* gas-phase ion-pair formation e⁻ + Mg(OMe)2 → Mg(OMe)⁺ + OCH3⁻ + e⁻: B2GP-PLYP-D3(BJ)//ωB97X-D3(BJ) (remark: not checked against measurements) thermochemical onset at 0 K 9.93 eV
* gas-phase dissociative ionization e⁻ + PH(iPr) → PH⁺ + iPr + 2 e⁻: ωB97M-V//ωB97X-D3(BJ) (remark: not checked against measurements) thermochemical onset at 0 K 12.65 eV
* the gas-phase dissociative ionization e⁻ + Hacac → CH3CCHC(O)CH3 + OH⁺ + 2 e⁻, parent molecule: acetylacetone (enol): ωB97M-V//ωB97X-D3(BJ) thermochemical onset at 0 K 18.15 eV
* process e⁻ + HfF<sub>4</sub>(CO) → HfF<sub>4</sub>⁻ + CO (DEA, gas phase): ωB97M-V//ωB97X-D3(BJ) (remark: not checked against measurements) thermochemical onset at 0 K -0.08 eV
* gas-phase dissociative ionization e⁻ + MoMeCl3 → MoMeCl2⁺ + Cl + 2 e⁻: ωB97M-V//ωB97X-D3(BJ) (remark: not checked against measurements) thermochemical onset at 0 K 12.15 eV
* F⁻ + PF<sub>2</sub>⁺ ion-pair channel of gas-phase PF<sub>3</sub> under electron impact: ωB97M-V//ωB97X-D3(BJ) (remark: not checked against measurements) thermochemical onset at 0 K 11.05 eV
* GeCl<sub>2</sub>(NH<sub>2</sub>)⁺ + Cl + 2e⁻ channel in electron ionization of gaseous GeCl<sub>3</sub>(NH<sub>2</sub>): r2SCAN-D4//ωB97X-D3(BJ) (remark: not checked against measurements) thermochemical onset at 0 K 11.55 eV
* production of HOCO⁻ plus CF<sub>3</sub> by dissociative attachment of a free electron to vapor-phase CF<sub>3</sub>COOH, parent molecule: trifluoroacetic acid: B2GP-PLYP-D3(BJ)//ωB97X-D3(BJ) (remark: not checked against measurements) thermochemical onset at 0 K 2.36 eV
* gas-phase dissociative ionization e⁻ + GeHMe2Cl → GeMe2Cl + H⁺ + 2 e⁻: B2GP-PLYP-D3(BJ)//ωB97X-D3(BJ) (remark: not checked against measurements) thermochemical onset at 0 K 17.05 eV
* gas-phase ion-pair formation e⁻ + TiCl4(OMe2) → TiCl4⁻ + Me2O⁺ + e⁻: PBE0-D3(BJ)//ωB97X-D3(BJ) (remark: not checked against measurements) thermochemical onset at 0 K 7.12 eV
* formation of the SiH<sub>3</sub>⁺/NH<sub>2</sub>⁻ ion pair in electron collisions with free SiH<sub>3</sub>(NH<sub>2</sub>) molecules: r2SCAN-D4//ωB97X-D3(BJ) (remark: not checked against measurements) thermochemical onset at 0 K 11.86 eV
* gas-phase dissociative ionization e⁻ + SnMe3(dmae) → SnMe3 + dmae⁺ (rearranged) + 2 e⁻, dmae: 2-dimethylaminoethoxo: B2GP-PLYP-D3(BJ)//ωB97X-D3(BJ) (remark: not checked against measurements) thermochemical onset at 0 K 8.45 eV
* the gas-phase dissociative ionization e⁻ + CoOI2 → CoI2⁺ + O + 2 e⁻: PBE0-D3(BJ)//ωB97X-D3(BJ) (remark: not checked against measurements; a ground state's spin is unsure; an electronic state is unsure) thermochemical onset at 0 K 11.13 eV
* H⁻ + SiF<sub>3</sub>⁺ ion-pair channel of gas-phase SiHF<sub>3</sub> under electron impact: PBE0-D3(BJ)//ωB97X-D3(BJ) (remark: not checked against measurements) thermochemical onset at 0 K 12.70 eV
* TiHF<sub>2</sub>⁺ + F + 2e⁻ channel in electron ionization of gaseous TiHF<sub>3</sub>: PBE0-D3(BJ)//ωB97X-D3(BJ) (remark: not checked against measurements) thermochemical onset at 0 K 14.80 eV
* gas-phase dissociative electron attachment e⁻ + CuCp(NCMe) → Cu(NCMe) + Cp⁻, NCMe: acetonitrile: r2SCAN-D4//ωB97X-D3(BJ) (remark: not checked against measurements) thermochemical onset at 0 K 1.77 eV
* gas-phase dissociative electron attachment e⁻ + Mo(NtBu)(OH) → Mo(OH) + NtBu⁻: r2SCAN-D4//ωB97X-D3(BJ) (remark: not checked against measurements) thermochemical onset at 0 K 4.44 eV
* gas-phase dissociative electron attachment e⁻ + AlH(SMe) → AlH⁻ + SMe: PBE0-D3(BJ)//ωB97X-D3(BJ) (remark: not checked against measurements) thermochemical onset at 0 K 2.18 eV
* CBr + N⁺ + 2e⁻ channel in the electron ionization of gas-phase BrCN, parent molecule: cyanogen bromide: PBE0-D3(BJ)//ωB97X-D3(BJ) thermochemical onset at 0 K 22.70 eV
* gas-phase dissociative ionization e⁻ + Mo(CO)(CNMe) → Mo(CO)⁺ + CNMe + 2 e⁻, CNMe: methyl isocyanide: ωB97M-V//ωB97X-D3(BJ) (remark: not checked against measurements; unsure, as CCSD(T) disagrees; a ground state's spin is unsure) thermochemical onset at 0 K 7.69 eV
* gas-phase dissociative electron attachment e⁻ + SnMe2(OH) → SnMe(OH) + CH3⁻: ωB97M-V//ωB97X-D3(BJ) (remark: not checked against measurements) thermochemical onset at 0 K 1.21 eV
* dissociative attachment of a free electron to PdH<sub>2</sub> (gas phase, products PdH⁻ and H): PBE0-D3(BJ)//ωB97X-D3(BJ) (remark: not checked against measurements; a species has a lower, rearranged form) thermochemical onset at 0 K -0.01 eV
* the gas-phase dissociative ionization e⁻ + GaMe2(OH2) → GaMe(OH2)⁺ + CH3 + 2 e⁻: ωB97M-V//ωB97X-D3(BJ) (remark: not checked against measurements) thermochemical onset at 0 K 8.44 eV
* SiBr<sub>2</sub>I + Br⁺ + 2e⁻ channel in the electron ionization of gas-phase SiBr<sub>3</sub>I: CCSD(T)//ωB97X-D3(BJ) (remark: not checked against measurements) thermochemical onset at 0 K 15.35 eV
* the gas-phase dissociative ionization e⁻ + PH2Me → PHMe⁺ + H + 2 e⁻: ωB97M-V//ωB97X-D3(BJ) (remark: not checked against measurements) thermochemical onset at 0 K 11.99 eV
* LaCl<sub>2</sub>⁺ + I + 2e⁻ channel in electron ionization of gaseous LaCl<sub>2</sub>I: PBE0-D3(BJ)//ωB97X-D3(BJ) (remark: not checked against measurements; includes a large, rough spin-orbit shift) thermochemical onset at 0 K 9.77 eV
* gas-phase dissociative electron attachment e⁻ + HfF(NMe2)2 → HfF(NMe2) + NMe2⁻: ωB97M-V//ωB97X-D3(BJ) (remark: not checked against measurements) thermochemical onset at 0 K 3.25 eV
* production of OH⁻ plus Sr(OH) by dissociative attachment of a free electron to vapor-phase Sr(OH)<sub>2</sub>: CCSD(T)//ωB97X-D3(BJ) (remark: not checked against measurements) thermochemical onset at 0 K 2.69 eV
* the gas-phase dissociative electron attachment e⁻ + CF3CHF → CF3CF⁻ + H, parent molecule: 1,2,2,2-tetrafluoroethyl radical: r2SCAN-D4//ωB97X-D3(BJ) (remark: not checked against measurements) thermochemical onset at 0 K 2.30 eV
* the gas-phase ion-pair formation e⁻ + CH2FCN → CH2F⁺ + CN⁻ + e⁻, parent molecule: fluoroacetonitrile: CCSD(T)//ωB97X-D3(BJ) (remark: not checked against measurements) thermochemical onset at 0 K 10.06 eV
* gas-phase dissociative ionization e⁻ + MoCp → Mo⁺ + Cp + 2 e⁻: CCSD(T)//ωB97X-D3(BJ) (remark: not checked against measurements) thermochemical onset at 0 K 9.44 eV
* Cl⁻ production by DEA to gas-phase ZnCl(OH) with Zn(OH) as the neutral fragment: B2GP-PLYP-D3(BJ)//ωB97X-D3(BJ) (remark: not checked against measurements) thermochemical onset at 0 K 0.90 eV